First-principles data

| Formula | Symmetry | Case | Method | Remark | Result |
|---|---|---|---|---|---|
| cubic BAs | F-43m | interstitial H, charge -1, no free-carrier scattering, 1e20 defects/cm³ | r2SCAN + T-matrix and Boltzmann transport | this method missed its lab check on dopants that give free carriers | relative lowering of the 300 K lattice thermal conductivity 86 %; extra thermal resistivity at room temperature 4.4 m K/kW |
| alpha-quartz SiO₂ | P3₂21, no. 154 | nearest-neighbor Mg_{Si}–Sn_{Si} pair, total magnetic moment 2 μB for q = +2 and 1 μB for q = +1, metastable configuration at q = +1 | r2SCAN meta-GGA | it has rearranged away from the named sites; the same atoms are lower as another defect; one charge would lose its carrier to a band; from an extrapolated curve; such barriers missed their lab check, and real ones can be far lower | Marcus activation energy for hole capture by the defect in charge state +1 0.48 eV |
| free-standing (010) slab of polar orthorhombic (Pca21) HfO₂ with 6 cation layers | - | P ∥ c, 3 H₂O(ads) per face, 26 Å² cell | r2SCAN+rVV10 | not checked against measurements | surface stress f along the 5.04 Å cell axis (f > 0 for tension) -1.60 N/m; surface stress ⊥ 5.04 Å cell edge (+ tensile, − compressive) -1.01 N/m; magnitude of the shear component of the surface stress along the 5.04 Å axis 0.29 N/m |
| HCl_ads + O_ads -> OH_ads + Cl_ads on CoSi₂(111) (Si-terminated) | - | - | harmonic transition-state theory on optB88-vdW//rev-vdW-DF2 | the same calculation in rev-vdW-DF2 missed its lab check on barriers | log10(k_f/s⁻¹) at 200 °C, per site at unit coverages 12.6; log10(k_f/s⁻¹) at 300 °C, per site at unit coverages 12.7; log10(k_f/s⁻¹) at 400 °C, per site at unit coverages 12.8; base-10 logarithm of the per-site reverse rate constant in s⁻¹ at 300 °C and unit coverages 3.2 |
| melt-quenched amorphous InGaZnO₄ (quench rate 270 K/ps) | - | O atom (neighbours Ga at 1.85 Å (which has 3 O), Zn at 1.94 Å (4 O), In at 2.19 Å (6 O), Zn at 2.34 Å (4 O); 2.92 Å from the defect) at an O vacancy (charge +1; the missing O was bonded to 2 Ga and 1 Zn; nearest metals Ga at 1.8 Å, Ga at 2.0 Å, Zn at 2.5 Å, Zn at 3.1 Å and In at 3.3 Å) | r2SCAN meta-GGA | not checked against measurements; a learned potential made the glass; this form is never the stable one in HSE06 | ¹⁷O isotropic hyperfine coupling constant -24.4 MHz; smallest-magnitude principal value of the ¹⁷O hyperfine tensor -16.9 MHz; principal ¹⁷O HFCC (middle in magnitude) -17.0 MHz; oxygen-17 principal hyperfine parameter A of largest magnitude -39.2 MHz |
| Sn-doped (112̄1)[11̄00] symmetric tilt GB in hcp Ru | - | solute coverage of one atom per 0.84 nm² | r2SCAN meta-GGA | only its sign was checked against measurements; the host has moments that may be an artifact | Rice-Wang change in cleavage work per impurity atom (negative when embrittling), impurity at its minimum-energy site on either cleaved surface -2.62 eV; ΔW_sep per unit area with the solute on its preferred fracture surface, at the most stable site -0.50 J/m² |
| clean Mo(110) single-crystal surface | - | ordered monolayer of the sulfonic acid C4H10O3S (R-SO3H → RSO3* + ½ H2, R = butyl) | BEEF-vdW on rev-vdW-DF2 geometries | this kind of calculation missed its lab check | grafting density giving the lowest per-molecule energy (of 3.58, 4.09 and 4.77) 4.09 molecules/nm² |
| Ag diffusion along the Σ5 (310)[001] symmetric tilt grain boundary in fcc Cu | - | - | r2SCAN meta-GGA | this method missed its lab check | E_m of the substitutional Ag–Cu vacancy pair along [001] 1.16 eV; E_m of the substitutional Ag–Cu vacancy pair along [13̄0] 1.27 eV |
| appearance of S⁺ from gas-phase SBr under electron impact (co-products: Br + 2 e⁻) | - | - | PBE0-D3(BJ)//ωB97X-D3(BJ) | not checked against measurements | 0 K thermochemical threshold energy 13.04 eV |
| amorphous 3:1:2 indium-gallium-zinc oxide | - | O atom (bonded to 3 In and 1 Zn at 2.10 to 2.21 Å), quenched, defect-free, sample ID 6 | LAK on r2SCAN geometries | such values missed their lab check; a learned potential made the glass | ¹⁷O NMR quadrupolar coupling parameter C_Q -2.08 MHz |
| Σ3 (775̄)/(1̄ 1̄ 11) asymmetric tilt boundary with a [11̄0] tilt axis in diamond-structured Si | - | - | r2SCAN meta-GGA | a lower structure may exist; may depend on the cell's size | r_max of interstitial sites (site centre to nearest nucleus) 3.12 Å |
| pristine monoclinic ZrO₂(1̄11) | - | surface Zr atom (bonded to 6 O, and to Cl of the adsorbate; 1.4 Å below the adsorbate-free surface's top heavy atom; one of 4 alike) beside the adsorbed product of the step HfCl3* → HfCl2* + Cl* (earlier: HfCl4 dissociates at its bond to Cl), surface concentration Γ = 0.75 nm⁻² | r2SCAN on r2SCAN+rVV10 geometries | the product may have lower forms | ground-state QTAIM charge of Zr 2.61 e; atoms-in-molecules (AIM) charge on Zr with the core vacancy present and its charge counted 2.65 e; range of initial-state Zr 3d5/2 core-level shifts among like atoms (max − min) 0.22 eV |
| gaseous Ru(C6H6) | - | - | ωB97M-V//ωB97X-V | the singlet is spin-contaminated, so the true gap may be twice this | ΔE(triplet → singlet) 33.9 kJ/mol |
| SrNi₃Ge₂ | P6₃/mmc, no. 194 | single-crystalline, (0001) top surface, in-plane current with I ⟂ [112̄0], specularity parameter p = 0 at all surfaces | r2SCAN + a Boltzmann size-effect model | not checked against measurements; its bulk resistivity comes from a calculation that missed its lab check | resistivity of a 5 nm wide square wire at 295 K 18.8 μΩ-cm; resistivity of a 10 nm wide square wire at 295 K 13.7 μΩ-cm; resistivity of a 20 nm wide square wire at 295 K 11.1 μΩ-cm |
| OH-terminated amorphous Al₂O₃ (7.2 OH nm⁻²) | - | reaction O-H* + GaMe3 → O-GaMe2* + CH4 (GaMe3 = trimethylgallium), 1.11 nm² supercell, gas pressure 10 Pa | transition-state theory on HSE06-D3(BJ)//r2SCAN+rVV10 | r2SCAN+rVV10 missed its lab check on sticking probabilities; one patch of a glass that a learned potential made; the slab has a lower form | log10 of the rate constant of the reverse reaction in s⁻¹ at 250 °C -4.7; decadic logarithm of the reaction probability per incident molecule at 250 °C 0.0 |
| Sn–I pair (neutral atoms, isolated) | - | ΔE = E_pair − ΣE_atom, lowest electronic state identified | scalar-relativistic ωB97M-V | not checked against measurements | interatomic potential energy U(r) at r = 2.4 Å -2.305 eV |
| amorphous Si₃N₄, surface groups: 4.3 NH₂/nm² + 4.3 NH/nm² | - | reaction N-H* + HfCl4 → N-HfCl3* + HCl at a full inhibitor layer of benzenethiol (bound by PhSH + NH2* → C6H5S* + NH3; 3.4 per nm²), less one molecule per cell,, 1.16 nm² supercell, gas pressure 10 Pa | transition-state theory on r2SCAN+rVV10 | not checked against measurements; its edge-sharing tetrahedra may be unusually reactive; one patch of a glass that a learned potential made; the slab has a lower form; with estimated vibrations | log10[k_des(product) (s⁻¹)] at 250 °C 11.9; decadic logarithm of the reaction probability per incident molecule at 250 °C -7.2 |
| diamond-cubic Ge | Fd3̄m, no. 227 | nearest-neighbor V_{Ge}–Fᵢ pair, spin magnetic moments of 0 and 1 μB in charge states +1 and 0, respectively | HSE06 hybrid DFT | such values missed their lab check | energy released on relaxing charge state +1 from the equilibrium geometry of charge state 0 to its own 0.16 eV; Huang-Rhys parameter for charge state +1, from the relaxed geometry of charge state 0 15; accepting-mode phonon energy ħΩ for charge state +1, along the +1/0 configuration coordinate 10 meV; energy released on relaxing charge state 0 from the equilibrium geometry of charge state +1 to its own 0.15 eV; Huang-Rhys parameter for charge state 0, from the relaxed geometry of charge state +1 15; accepting-mode phonon energy ħΩ for charge state 0, along the +1/0 configuration coordinate 10 meV |
| K–Nb pair (neutral atoms, isolated) | - | lowest-energy spin-unrestricted solution found | scalar-relativistic r2SCAN | - | net unpaired electron count at an internuclear distance of 0.25 Å 4; net unpaired electron count at an internuclear distance of 0.3 Å 6; net unpaired electron count at an internuclear distance of 0.4 Å 2; net unpaired electron count at an internuclear distance of 0.45 Å 2; net unpaired electron count at an internuclear distance of 0.5 Å 2; net unpaired electron count at an internuclear distance of 0.6 Å 2 |
| loss of a C atom from CHC* to the N/Ti-terminated TiN(100) surface, leaving CH* + C* | - | - | harmonic transition-state theory on rev-vdW-DF2 | this method missed its lab check on barriers | log10 of the forward rate coefficient in s⁻¹ at 200 °C -8.6; log10 of the forward rate coefficient in s⁻¹ at 300 °C -5.2; log10 of the forward rate coefficient in s⁻¹ at 400 °C -2.7; base-10 logarithm of the per-site reverse rate constant in s⁻¹ at 300 °C and unit coverages 9.5 |
| SiH₄(ads) on Si-precovered Ir(111) with an Si areal density of 7.8 × 10^14 cm⁻² | - | cell cross-section 1.03 nm^2 | rev-vdW-DF2 | - | Bader net charge Q_ads -0.03 e; adsorption-induced work function change -0.04 eV; largest harmonic frequency of the adsorbed species 2171 cm-1 |
| dissociative attachment of a free electron to SbH₂(NCO) (gas phase, products SbH(NCO)⁻ and H) | - | - | r2SCAN-D4//ωB97X-D3(BJ) | not checked against measurements | 0 K thermochemical threshold energy 0.96 eV |
| ordered Hf₀.₅Zr₀.₅O₂ | Pc, no. 7 | nearest-neighbor C_{O}–V_{O} pair, polar orthorhombic phase, Hf and Zr in alternate (001) planes, charge +1, spin 1/2, on the O site with 2 Hf and 2 Zr at a mean 2.19 Å and the O site with 2 Hf and 2 Zr at a mean 2.19 Å, about C1 symmetry, nucleus: O with 2 Hf at 2.06 to 2.12 Å and 1 Zr at 2.11 Å, 2.83 Å from the atom with the most spin | HSE06 hybrid DFT | this charge is never the stable one | isotropic part of the ¹⁷O hyperfine tensor -8.26 MHz; b(¹⁷O) in A∥ = a + 2b -4.30 MHz; ¹⁷O C_Q 1.45 MHz; EFG asymmetry (V_xx − V_yy)/V_zz 0.52; net spin within the atom's Voronoi cell 0.026 electrons; s contribution to the site's PAW-sphere spin magnetisation 0.001 electrons |
| In₂O₃ in the amorphous phase | - | O atom (bonded to 4 In; 2.93 Å from the defect) at an O vacancy holding one H (charge -1; as H on metal; the missing O was bonded to 3 In; nearest metals In at 1.8 Å, In at 1.9 Å, In at 2.2 Å, In at 3.5 Å and In at 3.5 Å) | HSE06 on r2SCAN geometries | such values missed their lab check; a learned potential made the glass; it may ionize in a larger cell; metals trap two of the electrons, and in HSE06 such forms are almost never as stable as charge +1 | ¹⁷O NMR quadrupolar coupling parameter C_Q -1.06 MHz |